Compound; Symmetry; Method; Remark; Enthalpy of mixing ΔH_mix with respect to pure Im-3m vanadium and Im-3m chromium [meV per atom]
VCr; Pm-3m; LDA; doubtful; -83.50